Simulation summary

formula  symmetry  system  method  remark  result
MoNi8V  #83  -  HISS  -  bulk modulus 250 GPa
MnRhZr2  #123  (110)-oriented surface, t_film = 4.5 Å  HSE06 hybrid DFT  doubtful: it includes the strain energy of another functional's geometry  γ_surf 2.25 J/m²
LuSBr  Pmmn  Se substituting for S, 1 in 8  r2SCAN+D3(BJ)  -  substitution energy E_sub 0.61 eV
AuCaSnY  #216  (110)-oriented surface, t_film = 5.2 Å  HSE06 hybrid DFT  -  calculated Eg 0.67 eV